Calculated properties

## Pca2_1 Hf0.5Zr0.5O2 (010) slab in vacuum (2 cation layers), Ps along c, interleaved Hf and Zr atomic layers, double-sided H2O adsorption, 2 per side per 27 Å² cell
r2SCAN+rVV10 results
remark: the same calculation in HSE06 missed its lab check; sensitive to the arrangement of H; the k-mesh can miss a band edge
ionisation energy (from the bulk band edge, mean of both faces): 7.01 eV

## P impurity at the hcp Ru (11-22)[1-100] symmetric tilt GB, substitutional at Ru site, 1.06 solute atoms/nm²
LAK + Landauer transport results
remark: the same calculation in r2SCAN missed its lab check on pure metals' clean boundaries; may not be converged
specific resistance added to the clean boundary's: 0.085 fΩ m²
specific resistance: 0.479 fΩ m²
mean electron reflection probability: 44.7 %
Landauer conductance per area: 0.9327 ×10¹⁵ S/m²

## amorphous Ga-Zn-O with Ga:Zn = 1:5, Zn atom (bonded to 4 O; 2.93 Å from the defect) at interstitial H (charge +1; as a hydroxyl; nearest metals Zn at 2.3 Å, Zn at 2.4 Å, Zn at 2.5 Å, Zn at 2.7 Å and Zn at 2.7 Å)
DFT-r2SCAN results
remark: such values missed their lab check; a learned potential made the glass; includes a lasting rearrangement of the glass
quadrupole coupling C_Q of ⁶⁷Zn: 19.8 MHz
field-gradient asymmetry η: 0.64

## the gas-phase ion-pair formation e⁻ + ScFCl2 → ScCl2⁺ + F⁻ + e⁻
ωB97M-V//ωB97X-D3(BJ) results
remark: not checked against measurements
thermochemical threshold energy at 0 K: 10.52 eV

## YAgSb2 (P4/nmm, No. 129), r2SCAN lattice parameters and atomic positions
HSE06 + Boltzmann transport with a constant mean free path results
remark: the same calculation in r2SCAN missed its lab check; may not be converged; so anisotropic that a polycrystal's value can lie far from the mean
apparent carrier density from the size of the mean Hall coefficient at 295 K: 1.34 ×10²² cm⁻³
Hall mobility at 295 K per nm of mean free path: 1.87 cm²/(V s)

## perovskite SrHfO3 with 2 Y substituting for Sr and 1 Sr vacancy per 8 formula units, most stable of the arrangements considered, mechanically free, symmetry Pm
HSE06 on r2SCAN+rVV10 geometries results
remark: not checked against measurements
calculated band gap: 5.93 eV

## amorphous In-Zn-O with In:Zn = 1:1, Zn atom (bonded to 4 O at 1.91 to 2.06 Å), defect-free, melt-quenched sample 2
HSE06 on r2SCAN geometries results
remark: such values missed their lab check; a learned potential made the glass
quadrupole coupling C_Q of ⁶⁷Zn: -13.2 MHz

## gas-phase reaction [Ga(NMe2)]2 → 2 Ga(NMe2)
r2SCAN-D4//PBE0-D3(BJ) results
remark: not checked against measurements
dissociation enthalpy at 298 K: 86.4 kJ/mol